methylated amorphous SiO2 (a model of SiOCH), with 2.8 Si-CH3 and 1.4 OH per nm², reaction [C2H3O2]* + Ru(acac)2(CO)2 → [C2H3O2]Ru(acac)2(CO)* + CO (Ru(acac)2(CO)2 = bis(acetylacetonato)dicarbonylruthenium) at a full inhibitor layer of acetic acid (bound by AcOH + OH* → C2H3O2* + H2O; 0.7 per nm²), 1.45 nm² cell
functional: r²SCAN+rVV10
remark: one patch of a glass that a learned potential made; the slab may have a lower form
Bader partial charge on the reacting O atom in the transition-state structure: -1.19 e
Bader partial charge on the reacting Ru atom in the transition-state structure: 1.38 e
Bader partial charge on the reacting C atom in the transition-state structure: 1.19 e

a-HfO₂ (6.7 OH/nm²), reaction Hf(NMe2)4 → HfC8H24N4(H)* (in which the surface's O-H bond parts, with what it took from the surface in brackets; Hf(NMe2)4 = tetrakis(dimethylamido)hafnium) at a full inhibitor layer of phenylphosphonic acid (bound by PhPO3H2 + OH* → PC6H5O3* + H* + H2O; 3.3 per nm²), surface cell area 1.19 nm²
functional: r²SCAN+rVV10
remark: one patch of a glass that a learned potential made
Bader partial charge on the reacting O atom in the transition-state structure: -1.29 e
Bader partial charge on the reacting H atom in the transition-state structure: 0.57 e
Bader partial charge on the reacting N atom in the transition-state structure: -1.19 e

bare TiN(100) surface, reaction [C2H3O2]* + Mo(CO)6 → [C2H3O2]Mo(CO)5* + CO at a full inhibitor layer of acetic acid (bound by AcOH → C2H3O2* + ½ H2; 5.6 per nm²), surface cell area 1.78 nm²
functional: r²SCAN+rVV10
remark: other bonds change too
Bader partial charge on the reacting O atom in the transition-state structure: -1.25 e
Bader partial charge on the reacting Mo atom in the transition-state structure: 1.49 e
Bader partial charge on the reacting C atom in the transition-state structure: 1.10 e

a-Al₂O₃ (7.2 OH/nm²), reaction C8H11O2Si* + H* → C6H6 + C2H6O2Si* at a full inhibitor layer of trimethoxy(phenyl)silane (bound by SiPh(OMe)3 + H* → SiC8H11O2* + CH4O; 1.8 per nm²), surface cell area 1.11 nm²
functional: r²SCAN+rVV10
remark: one patch of a glass that a learned potential made; the slab has a lower form
Bader partial charge on the reacting O atom in the transition-state structure: -1.69 e
Bader partial charge on the reacting H atom in the transition-state structure: 0.13 e
Bader partial charge on the reacting Si atom in the transition-state structure: 3.17 e
Bader partial charge on the reacting C atom in the transition-state structure: -0.12 e